First-principles data

Formula & Symmetry & Theory & Formation energy [eV per atom] \\
\hline
VZr2Si2Ge & Cmmm & r²SCAN+rVV10 & -0.45 \\
Cu2RhPt & Fm-3m & MACE-MPA-0 (machine-learned potential) & 0.01 \\
Zn5Mg2S7 & R3m & DFT-HSE06 & -1.14 \\
ordered Hf0.75Zr0.25C & I4/mmm & PET-OMat-S (machine-learned potential) & -0.98 \\